First-principles data

The (100) surface plane of InCa<sub>11</sub>Sb<sub>9</sub> (Iba2) (terminated by 2 Ca, with Sb beneath, from the bulk band edges) was studied in r²SCAN+rVV10, where its E<sub>vac</sub> − E<sub>CBM</sub> equals 2.68 eV. The (010) surface plane of C<sub>7</sub>H<sub>5</sub>LaO<sub>7</sub>S (P-1) (O-terminated, with 2 H beneath, from the bulk band edges) was studied in r²SCAN+rVV10, where its E<sub>vac</sub> − E<sub>CBM</sub> equals 3.30 eV. The (010) surface of SrCu4S3 (Cmcm) (ending in Sr over 2 S, from the bulk band edges) was studied in HSE06, where its E<sub>vac</sub> − E<sub>CBM</sub> equals 2.83 eV. The (10-1) surface plane of ordered CaZr<sub>0.5</sub>Ti<sub>0.5</sub>GeO<sub>5</sub> (P-1) (Ca-terminated, with O beneath, from the bulk band edges) was studied in r2SCAN, where its E<sub>vac</sub> − E<sub>CBM</sub> equals 2.91 eV. The (11-1) surface plane of YLuO<sub>3</sub> (C2) (Lu<sub>2</sub>YO<sub>3</sub>-terminated, with LuO<sub>3</sub> beneath, from the bulk band edges) was studied in r2SCAN, where its E<sub>vac</sub> − E<sub>CBM</sub> equals 0.71 eV. The (010) surface plane of AlTl<sub>2</sub>F<sub>5</sub> (Cmcm) (terminated by a half layer of Tl, with F beneath, from the bulk band edges) was studied in HSE06, where its E<sub>vac</sub> − E<sub>CBM</sub> equals 1.92 eV. Within r²SCAN+rVV10, the (100) surface plane of Bi<sub>3</sub>ScBa<sub>3</sub> (P2<sub>1</sub>/c) (BaBi-terminated, with Ba beneath, from the bulk band edges) is found to have an E<sub>vac</sub> − E<sub>CBM</sub> of 2.55 eV. Within r2SCAN, the (001) surface plane of InNi<sub>2</sub>Zr<sub>2</sub>Sb (I-42d) (Zr<sub>2</sub>InSb-terminated, with 2 Ni beneath, from the bulk band edges) is found to have an E<sub>vac</sub> − E<sub>CBM</sub> of 3.81 eV.